DFT results

Mg2Cd2S3Te (P3m1), (11-20) surface, 4.2 Å film by DFT (PBEsol) → γ_surf 0.34 J/m2
Hf3TiS4Se4 (Cm, #8), two-dimensional (2D) nanosheet, 2 layers by rVV10 → cleaving energy 0.43 J/m2